When the reaction O-H* + Al2Me6 → O-Al2Me5* + CH4 (first ligand exchange) on α-cristobalite SiO2(101) surface with 4.9 single silanol groups/nm² (simulation box cross-sectional area: 1.63 nm2) is calculated with RPBE//r2SCAN+rVV10 (remark: not checked against measurements), the ΔE_ads of the pre-reaction complex (negative when bound) is 0.31 eV, the final-state energy with the by-product desorbed, referenced to the isolated reactants is -1.59 eV, the ΔE_rxn (separated reactants → separated products, best site found) is -1.54 eV, the energy of the adsorbed products relative to the separated reactants, prior to desorption is -1.26 eV and the desorption energy of the gas-phase product is -0.33 eV.